* NiAs-type SnCu, (101̄0) face, slab thickness = 10.7 Å: PBEsol WF 4.43 eV
* NbW₂S₆ [#8], free-standing 2D crystal, 2-layer-thick film: PBE+D3(BJ) WF 5.82 eV
* h-TiAl₂, (010) face, slab thickness = 18.2 Å: r2SCAN WF 4.34 eV
* C54 TiSi2 [Fddd], (010) surface, 10.2 Å film: PBEsol WF 4.84 eV; vs experimental value: TiSi2 (Fddd): work function = 3.95 eV
* PtNiSi₂ [#26], (010) face, slab thickness = 17.4 Å: PBEsol WF 4.76 eV
* covellite CuS [#194], (0001) face, slab thickness = 13.7 Å: r2SCAN WF 3.74 eV
* CuSe2 [Pnnm], (100) surface, 12.7 Å film: revPBE WF 4.79 eV
* TiVCo2Si2 [Pmn21], (100) surface, 3.6 Å film: LDA WF 4.76 eV
* HfZr₂N₃ [#164], (101̄0) face, slab thickness = 8.3 Å: LDA WF 3.56 eV
* NbC [#194], (101̄0) face, slab thickness = 6.4 Å: PBE WF 3.89 eV; vs experimental value: NbC (Fm-3m): work function = 3.8 eV
* CuSn₄ [#68], (110) face, slab thickness = 11.1 Å: LDA WF 4.39 eV
* Pt₃Pd₂ [#12], (001) face, slab thickness = 4.4 Å: PBEsol WF 5.08 eV
* ZrTiSi₄ [#38], (010) face, slab thickness = 3.6 Å: LDA WF 4.58 eV
* PtNiGeSi [#99], (110) face, slab thickness = 4.8 Å: LDA WF 5.07 eV
* delta-WN [#187], (112̄0) face, slab thickness = 8.5 Å: PBE WF 4.45 eV; vs experimental value: WN (phase not stated): work function = 5 eV (capacitor top electrode material)
* Cu3Au-type Pt₃Zn, (111) face, slab thickness = 8.9 Å: r2SCAN+rVV10 WF 5.31 eV
* CoNiGeSi [#11], (010) face, slab thickness = 8.1 Å: PBE WF 4.34 eV
* pilsenite (Bi₄Te₃) [#166], (112̄0) face, slab thickness = 4.4 Å: PBE WF 4.00 eV
* Pd2GeSi [Pmn21], (100) surface, 5.2 Å film: PBEsol WF 4.59 eV
* ZrB₁₂ [#225], (001) face, slab thickness = 3.7 Å: r2SCAN WF 6.06 eV
* Ta₂WRu [#123], (110) face, slab thickness = 11.2 Å: PBEsol WF 4.75 eV
* Sn₄Se₃STe₄, free-standing 2D crystal: PBE+D3(BJ) WF 5.14 eV
* TaTiC₂ [#123], (110) face, slab thickness = 4.4 Å: r2SCAN WF 3.34 eV
* δ′-NbN, (101̄0) face, slab thickness = 5.2 Å: PBEsol WF 3.57 eV; vs experimental value: NbN (phase not stated): work function = 3.92 eV
* Zr2AlN [P63/mmc], (10-10) surface, 11.3 Å film: PBEsol WF 3.29 eV
* WMn₂B₄ [#71], (010) face, slab thickness = 4.6 Å: r2SCAN WF 5.02 eV
* Li4Mg2AuGa [R3m], (11-20) surface, 11.5 Å film: WC WF 3.38 eV
* TiNbSi₄ [#22], (110) face, slab thickness = 4.1 Å: PBE WF 3.88 eV
* HfTi2 [C2/m], (100) surface, 7.3 Å film: r2SCAN WF 4.63 eV
* TiSi, (100) surface slab, thickness of about 11 Å, with substitution of the outermost Ti by Zr: PBEsol WF 3.51 eV
* HfSnSe₄ [#10], free-standing 2D crystal, layer count 1: rev-vdW-DF2 WF 6.02 eV
* Pt2GeSi [Pmn21], (100) surface, 7.3 Å film: PBEsol WF 4.87 eV